Computed values

crystal  space group  case  functional  remark  result
palladium (Pd)  Fm-3m  F–vacancy complex, equilibrium vacancies, 1 bar F<sub>2</sub>, compound formation excluded  PBEsol on rescaled r2SCAN geometries  not checked against measurements; run without spin, though r2SCAN would give the crystal moments  log10 of the fluorine solubility (atoms per host atom) at 100 °C -7.3; log10 of the fluorine solubility (atoms per host atom) at 400 °C -4.9; log10 of the fluorine solubility (atoms per host atom) at 800 °C -3.6
amorphous Ga-Zn oxide (Ga:Zn = 5:1)  -  Ga atom (with a share of the trapped electrons; neighbours O at 1.87, 1.89 and 1.94 Å; nearest metal Ga at 2.40 Å; 1.61 Å from the defect) at an O vacancy (charge 0; the missing O was bonded to 2 Ga and 1 Zn; nearest metals Ga at 1.6 Å, Ga at 1.7 Å, Zn at 2.6 Å, Ga at 3.0 Å and Ga at 3.3 Å)  LAK on r2SCAN geometries  such values missed their lab check; a learned potential made the glass  nuclear quadrupole coupling constant C_Q of ⁷¹Ga -20.7 MHz; EFG asymmetry parameter η 0.70
bare β-Ga2O3(010)  -  reacted GeH4 (split into GeH3 (on O) and H (on Ga)), coverage 0.73 per nm²  r2SCAN on r2SCAN+rVV10 geometries  the surface is metastable, as it has a lower form; other products may be lower  ΔE<sub>vac</sub> relative to the adsorbate-free surface -0.36 eV
O vacancy near the HfO<sub>2</sub>/SiO<sub>2</sub>/Si<sub>0.75</sub>Ge<sub>0.25</sub>(001) interface (Si<sub>0.75</sub>Ge<sub>0.25</sub> strained to Si)  -  0.3 Å into the Si0.75Ge0.25 from interface 1, the upper (001) face of Si0.75Ge0.25 against SiO2, total charge 0, reaction: Si-Si + H2O → Si-OH + H-Si  HSE06 + transition-state theory with a kT/h prefactor  one path at one site in one model; the molecule starts bonded to another atom; not checked against measurements  base-10 logarithm of the zero-point-corrected forward rate in s⁻¹ at 125 °C -26.7; base-10 logarithm of the zero-point-corrected forward rate in s⁻¹ at 400 °C -10.3
the reaction SiH2Cl2* → SiHCl2* + H* on Si-terminated CoSi2(111) precovered with 9.0 Cl per nm²  -  1.12 nm² cell  r2SCAN+rVV10//rev-vdW-DF2  not checked against measurements; the surface itself rearranges; may include a further rebuilding of the surface  reaction energy for separately adsorbed reactants and products 0.30 eV
α-cristobalite SiO2(101) with 4.9 single silanols per nm²  -  etch step (*CH2)SiF3 + HCl(g) → *CH3 + SiClF3(g) (HCl breaking the last Si-C back bond), 1.63 nm² cell  HSE06-D3(BJ)//r2SCAN+rVV10 with a CCSD(T) cluster correction  r2SCAN+rVV10 missed its lab check on barriers  ΔE‡ relative to the adsorbed reactants 2.44 eV; relative TS energy (separated reactants = 0) 1.99 eV; reverse activation energy relative to the adsorbed products 2.69 eV
free-standing monolayer 1H-MoS<sub>2</sub> with a 21.8°, Mo-Mo-bonded 5-7 tilt boundary and one adsorbed Pb atom  -  -  r2SCAN+rVV10  not checked against measurements  activation energy for penetration of the sheet from the site where it lands 4.51 eV
amorphous Ga-Zn oxide (Ga:Zn = 1:2)  -  O atom (bonded to 4 Zn; 3.14 Å from the defect) at interstitial H (charge -1; as H on metal; nearest metals Zn at 1.6 Å, Ga at 2.9 Å, Zn at 3.0 Å, Zn at 3.2 Å and Ga at 3.4 Å)  r2SCAN meta-GGA  such values missed their lab check; a learned potential made the glass; usually not the lowest form at this charge  oxygen-17 quadrupolar coupling C_Q -1.06 MHz; EFG asymmetry parameter η 0.64
monoclinic hafnium oxide  -  Ba–vacancy defect pair (Ba<sub>Hf</sub>–V<sub>O</sub>), charge -1, spin 1/2, on the O site with 3 Hf at a mean 2.08 Å, about C1 symmetry, nucleus: O with 4 Hf at 2.07 to 2.25 Å, 5.52 Å from the atom with the most spin  DD-PBE0 on HSE06 geometries  the sign means little, as η is near 1  ¹⁷O quadrupole coupling constant 0.87 MHz
4H-silicon carbide  -  C–Cl defect pair (C<sub>Si</sub>–Cl<sub>C</sub>), 4H polytype, charge 0, spin 1/2, on the hexagonal site of C and the quasi-cubic site of Si, about Cs symmetry, nucleus: Si with 4 C at 1.88 to 1.89 Å, 2.65 Å from the atom with the most spin  HSE06 hybrid DFT  the isotropic part lacks core polarization  ²⁹Si A-tensor principal component of least magnitude -22.3 MHz; ²⁹Si A-tensor principal component of second-largest magnitude -22.3 MHz; largest-magnitude principal value of the ²⁹Si hyperfine tensor -25.7 MHz
amorphous indium-zinc oxide (2:1 In:Zn)  -  Zn atom (bonded to 4 O; 3.20 Å from the defect) at interstitial H (charge -1; as a hydroxyl; nearest metals In at 2.6 Å, In at 2.8 Å, In at 2.8 Å, In at 2.8 Å and In at 3.2 Å)  LAK on r2SCAN geometries  such values missed their lab check; a learned potential made the glass; it may ionize in a larger cell; metals trap two of the electrons, and in HSE06 such forms are almost never as stable as charge +1; includes a lasting rearrangement of the glass  ⁶⁷Zn quadrupole coupling C_Q (eQV_zz/h) -15.4 MHz
Ni2Si  Pnma  Co2Si-type structure, axes b < a < c, in shear on (101) along [010], other stresses relaxed  r2SCAN meta-GGA  -  Cauchy shear stress at 1.4% shear strain 1.06 GPa; Cauchy shear stress at 3.5% shear strain 2.68 GPa; Cauchy shear stress at 7% shear strain 5.24 GPa; Cauchy shear stress at 10.5% shear strain 7.36 GPa; Cauchy shear stress at 14% shear strain 8.74 GPa; Cauchy shear stress at 17.5% shear strain 9.51 GPa
Si0.5Ge0.5(100)-(2×1), with one H on each dimer atom  -  etch step (*Ge)2(*SiH)Ge• + IF5(g) → (*Ge)2(*SiH)GeF + IF4(g) (the dangling bond taking F from IF5), 1.22 nm² cell  r2SCAN+rVV10  one random arrangement of the alloy; other bonds change too  zero-point correction ΔE<sub>ZPE</sub> to the energy of reaction from isolated reactants to isolated products -0.06 eV
the reactant complex of the gas-phase abstraction Cu(P(CH3)3)(acac) + O → Cu(P(CH2)(CH3)2)(acac) + OH  -  triplet; acac: acetylacetonate  PW6B95-D3(BJ)//ωB97X-D3(BJ)  not checked against measurements  ΔH_298 with respect to the isolated reactants -166.7 kJ mol⁻¹
wurtzite gallium nitride  P6<sub>3</sub>mc  Zn–F defect pair (Zn<sub>Ga</sub>–F<sub>i</sub>), charge -1, spin 1/2, about Cs symmetry, nucleus: N with 4 Ga at 1.94 to 1.96 Å, 2.76 Å from the atom with the most spin  HSE06 hybrid DFT  -  ¹⁴N Fermi contact hyperfine constant 13.2 MHz; ¹⁴N anisotropic hyperfine constant b (A∥ = a + 2b) 3.96 MHz; C<sub>Q</sub>(¹⁴N) 0.21 MHz; EFG asymmetry parameter η 0.21; integrated spin magnetization in the atom's Voronoi volume 0.072 electrons; net s-electron spin within the atom's projector augmented-wave sphere 0.005 electrons
Ge(110), with one H on each top Ge atom  -  etch step (*Ge)(*GeH)2GeF + HCl(g) → (*GeH)2GeClF + *GeH (HCl breaking the Ge-Ge back bond), 1.36 nm² cell  r2SCAN+rVV10  -  zero-point vibrational energy (ZPVE) correction to the barrier height from the adsorbed state -0.06 eV; vibrational zero-point correction to the saddle-point energy relative to the infinitely separated reactants -0.02 eV; ZPE correction to the reactant adsorption energy 0.04 eV; zero-point vibrational energy (ZPVE) contribution to the reaction energy from isolated reactants to product 0.04 eV
bilayer of PtSSe (S-Pt-Se from the bottom) midway between AbC AbC and AbC BcA stacking  -  stacking sequence read from the bottom up, capital letters denote anions  HSE06-D3(BJ) on r2SCAN+rVV10 geometries  not checked against measurements; sensitive to the layer spacing, which this method didn't relax  total energy relative to the AbC AbC-stacked bilayer 77.94 meV per unit cell
c-boron arsenide  -  substitutional Na on the B site, 1×10²⁰ cm⁻³ defects in the -2 charge state, Na displaced on relaxation into an interstitial–vacancy-like pair, without phonon–carrier scattering  r2SCAN + T-matrix and Boltzmann transport  this method missed its lab check on dopants that give free carriers  average defect scattering rate of 1.5 THz phonons from mass contrast alone 0.0060 ns⁻¹; average defect scattering rate of 2 THz phonons from mass contrast alone 0.020 ns⁻¹; average defect scattering rate of 3 THz phonons from mass contrast alone 0.12 ns⁻¹; average defect scattering rate of 4 THz phonons from mass contrast alone 0.63 ns⁻¹; average defect scattering rate of 6 THz phonons from mass contrast alone 1.6 ns⁻¹; average defect scattering rate of 8 THz phonons from mass contrast alone 0.37 ns⁻¹
ZB gallium arsenide  -  As–Mg defect pair (As<sub>Ga</sub>–Mg<sub>Ga</sub>), global-minimum configuration found for each charge state  HSE06 hybrid DFT  -  ΔE<sub>f</sub> (q = 0) at a hydrostatic volume change ΔV/V<sub>0</sub> = -1.5% 94 meV; ΔE<sub>f</sub> (q = 0) at a hydrostatic volume change ΔV/V<sub>0</sub> = +1.5% -92 meV; ΔE<sub>f</sub> at -2% biaxial strain in the (001) plane, lowest-energy defect orientation, q = 0 122 meV; ΔE<sub>f</sub> at +2% biaxial strain in the (001) plane, lowest-energy defect orientation, q = 0 -162 meV; ΔE<sub>form</sub> (-1% strain, uniaxial stress ∥ [110], q = 0, most stable orientation) 20 meV; ΔE<sub>form</sub> (+1% strain, uniaxial stress ∥ [110], q = 0, most stable orientation) -53 meV
ZnSnO<sub>3</sub> (amorphous)  -  reaction Sn-O + NH3 → Sn-NH2 + H-O of one molecule with one Sn-O bond, for cleavage of one typical Sn–O bond of length 2.06 Å, Sn center bound to 6 O, departing O bound to 2 Zn and 2 Sn, angles at O of 91°, 98° and 104° to the bond  r2SCAN on r2SCAN+rVV10 geometries  barely checked against measurements; a learned potential made the glass; other bonds change too; probably about 0.2 eV too low, to judge by coupled cluster on molecules; the search is unsure in glasses with a metal; the attacked bond doesn't fully break; includes a lasting rearrangement of the glass  ΔE‡ (relative to the separated gas molecule and glass) 2.39 eV
IrSi  Pnma  free-standing 1.26 nm thick (001) film, 16 atomic layers, both faces Si-terminated and cut 0.89 Å above the next Ir layer, 300 K, current along [100]  PBEsol + non-self-consistent spin-orbit coupling on rescaled r2SCAN geometries  not checked against measurements  ballistic conductance per unit width for a Fermi level shift of -0.2 eV 3.78 G₀/nm; ballistic conductance per unit width for a Fermi level shift of -0.1 eV 3.48 G₀/nm; ballistic conductance per unit width for a Fermi level shift of +0.1 eV 3.45 G₀/nm; ballistic conductance per unit width for a Fermi level shift of +0.2 eV 3.23 G₀/nm
zinc-blende gallium phosphide  -  substitutional Re on the Ga site, global-minimum configuration found for each charge state  r2SCAN meta-GGA  not checked against measurements  relaxation volume ΔV<sub>rel</sub> of the 0 charge state -1.5 Å³; biaxial strain coefficient of the formation energy, (001) plane, tensile strain positive, charge state q = 0 10 meV/%; formation energy change per unit tensile strain under [110] uniaxial stress, defect charge 0 5 meV/%
clean monoclinic ZrO<sub>2</sub>(-111) slab  -  O atom (bonded to C and Si, and to Zr of the surface; one of 3 alike) of intact adsorbed Si(OEt)4, coverage = 0.75/nm2  HSE06 ΔSCF on r2SCAN+rVV10 geometries  not checked against measurements  ΔE<sub>B</sub>(O 1s) relative to O bound to C and Si in gaseous Si(OC₂H₅)₄ 0.04 eV
calcium oxide (CaO)  Fm-3m  cleavage fracture on (211) planes, stepped cleavage surface, 6.78 Å × 8.30 Å surface cell  r2SCAN meta-GGA  not checked against measurements  Griffith work of fracture after relaxation (both fracture surfaces together, lowest-energy structure identified by r2SCAN) 3.47 J/m2
initially bare β-Si<sub>3</sub>N<sub>4</sub>(10-10) surface at an adsorbed H coverage of 6.0 nm⁻²  -  removal of one surface atom as NH3(g), A = 1.32 nm² per surface cell  r2SCAN+rVV10  not checked against measurements; a rebuilt layer, which a real surface needn't reach; an upper bound  ΔE<sub>rem</sub> (minimum over sites found, any ligands supplied by the surface) 5.16 eV
Nb3Al  Pm-3n  free-standing 0.86 nm diameter [110] nanowire, 24 atoms per repeat, as Al6Nb18  r2SCAN meta-GGA  not checked against measurements; magnetic here, unlike the bulk, perhaps spuriously  formation energy per atom relative to the parent bulk crystal at 0 K 1.196 eV per atom; excess energy per unit nominal surface area at 0 K 2.32 J/m2
Y_i in amorphous Pd<sub>80</sub>Si<sub>20</sub>  -  inserted into the largest voids, then relaxed, average over sites  r2SCAN meta-GGA  this method missed its lab check; a learned potential made the glass; single hops understate the barrier to diffusion  energy barrier of the most facile single hop 0.93 eV
loss of H⁺ from [Te(C<sub>3</sub>H<sub>2</sub>O<sub>4</sub>)(OH)<sub>5</sub>]⁻ to give [TeO(C<sub>3</sub>H<sub>2</sub>O<sub>4</sub>)(OH)<sub>4</sub>]²⁻ in aqueous solution  -  ligand, in any protonation state: malonate  r2SCAN-D4/SMD//B3LYP-D4 with no outer waters and a literature proton hydration energy  the same calculation in ωB97M-V/SMD missed its lab check; the method's mean absolute error on like measurements is 4.0 log units  ionisation constant pKa at 25 °C 8.4
diamond cubic silicon  Fd-3m  C–Co defect pair (C<sub>Si</sub>–Co<sub>i</sub>), net magnetization 2 μB (q = +1), 1 μB (q = 0)  HSE06 hybrid DFT  the pair isn't bound at some charges; such energies were too low in their lab check  vertical emission energy for radiative electron capture at charge state +1 0.22 eV; Franck-Condon photoionization energy for electron release from charge 0 0.89 eV; vertical transition energy for radiative hole capture, initial charge state 0 0.25 eV; optical ionization energy (vertical) for hole detrapping from charge +1 0.92 eV
a-In<sub>2</sub>O<sub>3</sub>  -  O atom (of a hydroxyl; neighbours In at 2.11 Å (which has 5 O), In at 2.25 Å (4 O), In at 2.46 Å (5 O); H at 1.027 Å; 1.03 Å from the defect) at interstitial H (charge -1; as a hydroxyl; nearest metals In at 2.5 Å, In at 2.7 Å, In at 2.8 Å, In at 2.9 Å and In at 2.9 Å)  HSE06 ΔSCF on r2SCAN geometries  a learned potential made the glass; it may ionize in a larger cell; metals trap two of the electrons, and in HSE06 such forms are almost never as stable as charge +1; includes a lasting rearrangement of the glass; without the cell's charged background, about 0.2 eV higher per unit of positive charge  O 1s BE shift vs. mean O BE of the defect-free film 0.56 eV
an adatom of In on free-standing monolayer 1T-ZrSe2  -  -  HSE06 hybrid DFT  a carrier spreads over the cell; such sites, shapes and spins missed their lab check  μ<sub>spin</sub>, net, at charge 0 1 Bohr magnetons; separation between the In atom and its closest neighbour, Se, for q = 0 3.00 Å; z(In) − z(outer atomic plane), charge state q = 0 2.07 Å; Bader charge on In (q = 0) 0.72 e
hexagonal indium nitride  -  substitutional B on the In site, charge state +1, 1 unpaired electron, off-center B, free-carrier scattering neglected, defect concentration 1×10²⁰ cm⁻³  r2SCAN + T-matrix and Boltzmann transport  this method missed its lab check on dopants that give free carriers; leaves out scattering by the defect's spin or reorientation  average defect scattering rate of 0.5 THz phonons from mass contrast alone 0.016 ns⁻¹; average defect scattering rate of 1 THz phonons from mass contrast alone 0.24 ns⁻¹; average defect scattering rate of 1.5 THz phonons from mass contrast alone 1.1 ns⁻¹; average defect scattering rate of 2 THz phonons from mass contrast alone 3.0 ns⁻¹; average defect scattering rate of 3 THz phonons from mass contrast alone 22 ns⁻¹; average defect scattering rate of 4 THz phonons from mass contrast alone 52 ns⁻¹